With DFT-r2SCAN, we obtain for AgAlTi2O6 (space group C2/m) a formation energy from the elements of -2.78 eV/atom.

With r2SCAN+U, we obtain for Mn2Fe4O3(PO4)3 (space group C2/c) a formation energy from the elements of -2.15 eV/atom.